Calculated properties

crystal  space group  system  method  lowest optical phonon frequency at Γ (imaginary shown as negative) [cm-1]
4H-germanium  P63/mmc, No. 194  uniaxial [11-20] strain of -0.8%  PET-OMat-S (machine-learned potential)  47.19
TiTaCr4  F-43m  -  HSE06 hybrid DFT  185.1
TiV2CN2  P3m1  -  r2SCAN meta-GGA  191.6
Ta4NiCo  I422  -  DFT (PBEsol)  72.33